Computed values

Task: estimate the r2SCAN result for B36O5 (Cm, #8).
Answer: atomic volume 7.3 A^3/atom

Q: What does HSE06 give for Li2AgF6 (lithium silver fluoride) (C2/m, #12)?
A: The atomic volume is 10.9 A^3/atom.

Task: estimate the PBE result for Pt2ZrIn (Fm-3m).
Answer: formation enthalpy -0.81 eV per atom

Task: estimate the HSE06 result for rutile-type RuO2.
Answer: computed minimum direct band gap 0.65 eV

Q: What does r2SCAN+rVV10 give for TiCuGeAs (P4/nmm, #129)?
A: The magnetic moment is 0.00 μB/atom.

Q: What does r2SCAN give for Li2WReO6 (lithium tungsten rhenium oxide) (R3, #146)?
A: The highest magnetic moment on any atom is 1.18 μB, the magnetization is 0.00 T and the E(lowest non-FM order) − E(FM) is -143 meV per magnetic atom.

Task: estimate the HSE06 result for NaZn2InSe4 (R-3m).
Answer: computed Eg 2.10 eV

Task: estimate the r2SCAN+rVV10 result for MnGeN2 (P-4m2, #115).
Answer: formation enthalpy -0.45 eV per atom

Task: estimate the r2SCAN+rVV10 result for Lu2SnTe4 (lutetium tin telluride) (C2/m, #12).
Answer: atomic volume 33.3 A^3/atom

Q: What does QSGW give for BaSe (barium selenide) (Cmcm, #63)?
A: The Eg^dir (QSGW) is 3.72 eV.
As measured, BaSe (NaCl type, Fm-3m) has a smallest direct gap of 3.66 eV (single crystal, 2 K, direct gap at X point).

Task: estimate the r2SCAN+rVV10 result for MgCr2O2Cl4 (P21/c, #14).
Answer: computed minimum direct band gap 1.69 eV

Task: estimate the r2SCAN result for half-Heusler ScNiBi.
Answer: computed minimum direct band gap 1.12 eV

Task: estimate the r2SCAN result for elpasolite Cs2NaScCl6.
Answer: formation enthalpy -2.41 eV per atom

Task: estimate the HSE06 result for Ca2Be2ZrN4 (calcium beryllium zirconium nitride) (R-3m, #166).
Answer: computed minimum direct band gap 2.58 eV

Task: estimate the r2SCAN result for Cs9Ni8O17 (cesium nickel oxide) (P-1, #2) (remark: the magnetic order is undecided).
Answer: magnetic moment 0.15 μB/atom

Q: What does PBE give for ScH3 (scandium hydride) (Fm-3m, #225)?
A: The formation enthalpy is -0.43 eV per atom.

Task: estimate the r2SCAN result for Ba2OS (R-3m, #166).
Answer: atomic volume 26.6 A^3/atom

Task: estimate the r2SCAN+rVV10 result for MgAl2Te4 (magnesium aluminum telluride) (P-42m, #111).
Answer: formation enthalpy -0.67 eV per atom

Task: estimate the r2SCAN+U result for O3-NaCoO2.
Answer: modulus of rigidity (G) 106.8 GPa and modulus of elasticity 262 GPa

Q: What does r2SCAN+rVV10 give for V2CAs2 (R-3m, #166)?
A: The formation enthalpy is -0.43 eV per atom.

Q: What does PBE give for MgPa2O6 (magnesium protactinium oxide) (P42/mnm, #136)?
A: The magnetic moment is 0.00 μB/atom.

Q: What does r2SCAN give for GaZrTe (P4/nmm)?
A: The modulus of rigidity (G) is 57 GPa and the modulus of elasticity is 140 GPa.

Task: estimate the r2SCAN result for Mo2Ni3P (molybdenum nickel phosphide) (P63/mmc, #194).
Answer: magnetic moment 0.21 μB/atom

Q: What does r2SCAN+U+rVV10 give for delafossite AgCrO2 (R-3m, #166)?
A: The D_calc is 6.74 g cm⁻³ and the signed distance to the hull of all other phases (positive above) is -80 meV per atom.
Experiment gives AgCrO2 (R-3m) a density of 6.63 g/cm³ (delafossite type).